Simulation summary

Experiment gives unstrained Li2O (Fm-3m) a band gap of 8.0 eV (single crystal). According to DFT-r2SCAN, anticotunnite lithia (+0.5% [010] uniaxial strain) has a computed band gap of 6.53 eV.